We ran hybrid DFT (HSE06) on chlorine substituting for oxygen (ClO) in rhombohedral Ca₃SiO₅ (Wyckoff position 3a (0, 0, 0.83)) (remark: further charges may be stable; The perfect crystal gains by a distortion that a defect or a carrier set off in another calculation, so it is probably unstable at 0 K, and these numbers are for the undistorted form) and found that its (+/0) charge transition level above the VBM is 4.75 eV and its donor ionization energy (+/0) is 0.07 eV.